Calculated properties

compound  symmetry  method  electronic permittivity  refractive index  birefringence  reflectance below the gap  electronic polarisability [Å³ per formula unit]
V4Ag2SrO12  P4/nbm  hybrid DFT (HSE06)  3.97  1.99  0.029  0.110  32.8